- sphalerite-type CdTe, Ru incorporated on the Cd sublattice, charge +2, atom: Te with 1 Ru at 2.55 Å and 3 Cd at 2.98 Å, 2.6 Å from the defect: HSE06 ΔSCF on r2SCAN geometries (remark: such values missed their lab check, which had only other elements) Te 3d core-electron binding energy shift (ΔCEBE) relative to the pristine lattice 0.97 eV